crystal, space group, theory, result
Mo3Mn3B8, Pmm2, r2SCAN meta-GGA, depth of absorption at 30.4 nm by TDDFT 13.2 nm; depth of absorption at 58.4 nm by TDDFT 6.2 nm; reflectance at 30.4 nm by TDDFT 1.21 %; reflectance at 58.4 nm by TDDFT 37.2 %
ordered Sr0.25Ca0.75O, Pm-3m, "r2SCAN, at 300 K with vibrations", volume at 300 K with vibrations by r2SCAN 14.94 Å³ per atom